According to LDA, a lanthanum atom occupying a magnesium lattice site in Zn2MgO3 (Cm) (1 in 6) has an a of 5.620 Å, a b-axis lattice constant of 9.762 Å, a c-axis length of 5.221 Å, an average distance from the impurity site to the 4 nearest atoms of 2.251 Å and a relative change in mean atomic volume of 4.174 %.

According to PBE, a (110) slab of Ta (about 9 Å thick) has an a of 3.319 Å, a b-axis lattice constant of 4.693 Å, a mean nearest-neighbour (NN) spacing of 2.789 Å and a thickness between the outermost atoms of 6.827 Å.